{"formula": "SnO (tin(II) oxide)", "case": "two-dimensional (2D) nanosheet", "xc": "DFT (PBEsol)", "remark": "doubtful: it relaxed to a cell whose proportions differ from the given one's by over 8%", "CBM effective mass [m0]": 0.43}
{"formula": "cubic Cs₂RuCl₆ (caesium hexachlororuthenate(IV))", "sg": "Fm3̄m", "case": "+1.5% [001] uniaxial strain", "xc": "CHGNet 0.3.0 (machine-learned potential)", "energy relative to the unstrained structure [meV atom⁻¹]": 0.170, "uniaxial stress (tension positive) [GPa]": 0.078}
{"formula": "InGa3N4", "sg": "Amm2", "case": "-0.5% biaxial strain in the (010) plane", "xc": "GLLB-SC", "CBM effective mass [m0]": 0.12}
{"formula": "CdSn₃O₄", "case": "two-dimensional (2D) nanosheet", "xc": "DFT (r2SCAN)", "CBM effective mass [m0]": 2.55}
{"formula": "monoclinic ordered BiSbS₁.₅Te₁.₅", "sg": "C2/m", "xc": "r2SCAN+rVV10", "theoretical direct band gap [eV]": 0.313}
{"formula": "WSe3", "sg": "P4/nmm", "xc": "DFT (PBE)", "remark": "doubtful: it relaxed to a cell whose proportions differ from the given one's by over 8%", "mean atomic volume [Å3/atom]": 38.2}
{"formula": "Nb2SeTe3", "case": "sheet", "xc": "DFT (PBEsol)", "work function φ [eV]": 5.12}
{"formula": "cubic ZrPtGe", "sg": "F4̄3m", "xc": "DFT (PBE)", "Poisson's ratio (Hill)": 0.318, "vL (polycrystal) [km/s]": 4.741, "polycrystalline shear wave velocity [km/s]": 2.448, "Debye temperature from elastic wave velocities [K]": 301.1}
{"formula": "monoclinic ScGaAl₂O₆", "sg": "Cm", "xc": "DFT (PBEsol)", "average Sc-site bond length (6 nearest neighbors) [Å]": 2.094}
{"formula": "trigonal Rb₄TiPtBr₁₂", "sg": "P3̄m1", "xc": "DFT (PBE)", "theoretical Eg [eV]": 1.37}
{"formula": "orthorhombic CoAgCu₂", "sg": "Pmm2", "case": "-0.8% [001] uniaxial strain", "xc": "DFT (PBEsol)", "mean atomic volume [Å3/atom]": 12.5}
{"formula": "ordered WSe₁.₅S₀.₅", "case": "two-dimensional (2D) nanosheet, isotropic in-plane strain of +0.5%", "xc": "hybrid DFT (HSE06)", "theoretical direct band gap [eV]": 2.200}